First-principles data

When a Ga2RhSr6(10-10) slab in P-62m, No. 189 (film thickness 7.6 Å) is calculated with PET-OMAD-S (machine-learned potential), the surface energy σ is 0.41 J m-2.